Calculated properties

Mg2Ge2PAs3 (space group No. 5) / HSE06 / calculated largest eigenvalue gap in the neighborhood of the Fermi level 1.799 eV / calculated gap between the highest occupied and lowest unoccupied levels 1.799 eV
Al8PAs3Sb4 (space group R3m) / HSE06 / calculated largest eigenvalue gap in the neighborhood of the Fermi level 1.059 eV / calculated gap between the highest occupied and lowest unoccupied levels 1.059 eV